crystal, space group, system, method, result
Ru-Co-Al compound Ru2CoAl3, "Fmmm, No. 69", "Ga replacing Al (next to 2 Co and 6 Ru), 1 in 12", r2SCAN+rVV10+SOC, D(E) averaged from about 0.4 eV below to about 0.4 eV above E_F 0.586 states/eV per atom
SrAlSi2 (strontium aluminum silicide), "P-3m1, No. 164", "Sn replacing Al, 25% Sn", LDA, D(E) averaged from about 0.4 eV below to about 0.4 eV above E_F 0.305 states/eV per atom
Mg-Y-Ag compound Mg6YAg4, "P-6m2, No. 187", -, GAM, D(E) averaged from about 0.4 eV below to about 0.4 eV above E_F 0.436 states/eV per atom
Sn8As6SeS, Immm, -, PBEsol, D(E) averaged from about 0.4 eV below to about 0.4 eV above E_F 0.437 states/eV per atom; largest normal-mode wavenumber at the simulation cell's Brillouin-zone center 164.8 cm-1; ΔE_mix vs. Cmmm Sn4As3S and Cmmm Sn4As3Se 1.006 meV/atom
LuCuAs2, P4/nmm, "Co substituting for Cu, 1 in 8", vdW-DF-cx, D(E) averaged from about 0.4 eV below to about 0.4 eV above E_F 0.365 states/eV per atom; near-E_F spin polarization -27.29 %; net spin magnetisation per cell 2.132 Bohr magnetons; maximum site-projected spin moment 1.386 Bohr magnetons
ScNiSn, P-62m, -, EV93, D(E) averaged from about 0.4 eV below to about 0.4 eV above E_F 0.412 states/eV per atom
Nb4FeP (niobium iron phosphide), "P4/mcc, No. 124", -, AM05, D(E) averaged from about 0.4 eV below to about 0.4 eV above E_F 0.986 states/eV per atom
Ti-Co-Al compound TiCo2Al2, "R3m, No. 160", "Au replacing Co (next to 6 Al and 6 Co), 1 in 14", r²SCAN, D(E) averaged from about 0.4 eV below to about 0.4 eV above E_F 0.796 states/eV per atom; near-E_F spin polarization -24.84 %; net spin magnetisation per cell 13.51 Bohr magnetons; maximum site-projected spin moment 1.200 Bohr magnetons
Ti7VC4, R3m, -, LDA, D(E) averaged from about 0.4 eV below to about 0.4 eV above E_F 0.647 states/eV per atom
Y-Sc-Ag-In compound YScAgIn, "F-43m, No. 216", -, r2SCAN+SOC, D(E) averaged from about 0.4 eV below to about 0.4 eV above E_F 0.733 states/eV per atom
Sc-Rh-Pt-Zn compound ScRhPtZn, "F-43m, No. 216", -, PBEsol, D(E) averaged from about 0.4 eV below to about 0.4 eV above E_F 0.421 states/eV per atom
L12 Pt3In, Pm-3m, "Fe substituting for Pt, 1 in 24", PBEsol, D(E) averaged from about 0.4 eV below to about 0.4 eV above E_F 0.662 states/eV per atom; near-E_F spin polarization -9.42 %; net spin magnetisation per cell 4.664 Bohr magnetons; maximum site-projected spin moment 3.239 Bohr magnetons
Zr2Pd3Te10, P-1, "neutral Zr vacancy, 30-atom cell", rVV10, D(E) averaged from about 0.4 eV below to about 0.4 eV above E_F 0.499 states/eV per atom
TaWMo2N4, C2, "neutral C interstitial, 24-atom cell", PBEsol, D(E) averaged from about 0.4 eV below to about 0.4 eV above E_F 0.399 states/eV per atom
Pd-Au compound PdAu3, "P63/mmc, No. 194", "Co replacing Pd, 1 in 6", MS-B86bl, D(E) averaged from about 0.4 eV below to about 0.4 eV above E_F 0.392 states/eV per atom; near-E_F spin polarization -9.23 %; net spin magnetisation per cell 2.173 Bohr magnetons; maximum site-projected spin moment 2.029 Bohr magnetons
Ta-Ni compound Ta2Ni5, "C2/c, No. 15", -, HSE06, D(E) averaged from about 0.4 eV below to about 0.4 eV above E_F 0.574 states/eV per atom
Sr-Ca-Zn-Sn compound Sr2CaZn3Sn4, "P-4m2, No. 115", "neutral vacant Sn site (site 1 of 3), 30-atom cell", AM05, D(E) averaged from about 0.4 eV below to about 0.4 eV above E_F 0.298 states/eV per atom
Pd-Al compound PdAl2, "Fm-3m, No. 225", "Zr replacing Al, 1 in 16", r²SCAN, D(E) averaged from about 0.4 eV below to about 0.4 eV above E_F 0.414 states/eV per atom
Mn5O8, R-3m, "neutral Mn vacancy (site 2 of 3), 26-atom cell", r²SCAN, D(E) averaged from about 0.4 eV below to about 0.4 eV above E_F 0.284 states/eV per atom; near-E_F spin polarization 29.83 %; net spin magnetisation per cell 30.32 Bohr magnetons; maximum site-projected spin moment 4.070 Bohr magnetons
VMo3Ge5Si3, "Pm, No. 6", "neutral vacant Si site (next to 2 Ge, 2 Mo and 2 V), 24-atom cell", PBEsol, D(E) averaged from about 0.4 eV below to about 0.4 eV above E_F 0.517 states/eV per atom
CaScAsO, Pmma, "P substituting for O, 1 in 8", PBEsol, D(E) averaged from about 0.4 eV below to about 0.4 eV above E_F 0.228 states/eV per atom
V-Mo compound V3Mo4, "R-3, No. 148", -, MS1, D(E) averaged from about 0.4 eV below to about 0.4 eV above E_F 0.722 states/eV per atom
Y-Pt-Ni-Ga compound Y2Pt4NiGa3, "C222, No. 21", "Cd replacing Ga (8-fold site), 1 in 9", r2SCAN+SOC, D(E) averaged from about 0.4 eV below to about 0.4 eV above E_F 0.499 states/eV per atom
Ca-Au-Zn-Sn compound Ca2Au3Zn4Sn, "P-4m2, No. 115", -, HSE06, D(E) averaged from about 0.4 eV below to about 0.4 eV above E_F 0.338 states/eV per atom